Computed values

r2SCAN+U gives Co3Mn3Nb2O16 in P1 an electron occupation of the 3d subshell per cobalt atom of 7.1, a cobalt 3d band centre (filled states only, valence band top at zero) of -2.58 eV, an electron occupation of the 3d subshell per manganese atom of 4.8, a manganese 3d band centre (filled states only, valence band top at zero) of -3.94 eV, an electron occupation of the 4d subshell per niobium atom of 2.5 and a niobium 4d band centre (filled states only, valence band top at zero) of -4.17 eV.